barium tetragermanate-type BaSi4O9 [P321, No. 150], interstitial hydrogen atom, at the chemical potential limit most favorable to the defect by r2SCAN with HSE06 band edges → defect formation energy of the +1 charge state for E_F at the valence band edge -1.56 eV, defect formation energy of the 0 charge state for E_F at the valence band edge 3.36 eV, defect formation energy of the -1 charge state for E_F at the valence band edge 6.81 eV
monoclinic CaS2C2N2 [C2/c, No. 15], lithium replacing calcium, in equilibrium with the competing phases the host would decompose into by r2SCAN with HSE06 band edges (remark: further charges may be stable) → defect formation energy of the 0 charge state for E_F at the valence band edge 1.41 eV, defect formation energy of the -1 charge state for E_F at the valence band edge 2.44 eV
tetragonal Ga2MgSiAs4 [I-42m, No. 121], tin replacing gallium, at the chemical potential limit most favorable to the defect by r2SCAN with HSE06 band edges → defect formation energy of the +1 charge state for E_F at the valence band edge -0.58 eV, defect formation energy of the 0 charge state for E_F at the valence band edge 0.96 eV, defect formation energy of the -1 charge state for E_F at the valence band edge 2.89 eV
AlSb, nitrogen replacing antimony, at the chemical potential limit most favorable to the defect by r2SCAN+rVV10 with HSE06 band edges → defect formation energy of the 0 charge state for E_F at the valence band edge 3.12 eV, defect formation energy of the -1 charge state for E_F at the valence band edge 4.36 eV, defect formation energy of the -2 charge state for E_F at the valence band edge 5.94 eV, defect formation energy of the -3 charge state for E_F at the valence band edge 8.26 eV
rhombohedral PtS2 [R-3m, No. 166], selenium replacing sulfur, at the chemical potential limit most favorable to the defect by r2SCAN+rVV10 with HSE06 band edges → defect formation energy of the 0 charge state for E_F at the valence band edge 0.14 eV
3C-SiC [F-43m], interstitial Pt, in the growth that favours it most by r2SCAN with HSE06 band edges (remark: further charges may be stable) → defect formation energy of the +3 charge state for E_F at the valence band edge 7.94 eV, defect formation energy of the +2 charge state for E_F at the valence band edge 7.33 eV, defect formation energy of the +1 charge state for E_F at the valence band edge 8.25 eV, defect formation energy of the 0 charge state for E_F at the valence band edge 9.61 eV
trigonal ScAgP2S6 [P-31c, No. 163], chlorine replacing sulfur, at the chemical potential limit most favorable to the defect by r2SCAN+rVV10 with HSE06 band edges → defect formation energy of the +1 charge state for E_F at the valence band edge 0.03 eV, defect formation energy of the 0 charge state for E_F at the valence band edge 1.51 eV, defect formation energy of the -1 charge state for E_F at the valence band edge 3.14 eV
orthorhombic LaPS [Pnma, No. 62], vacant lanthanum site, Wyckoff position 4c at (0.48, 0.25, 0.85), growth conditions giving the defect its lowest formation energy by r2SCAN with HSE06 band edges (remark: further charges may be stable) → defect formation energy of the -1 charge state for E_F at the valence band edge 2.83 eV, defect formation energy of the -2 charge state for E_F at the valence band edge 3.56 eV, defect formation energy of the -3 charge state for E_F at the valence band edge 4.51 eV